Within GGA-PBEsol, Fe6GeZn in P4/mmm is found to have an E_f of -0.06 eV per atom.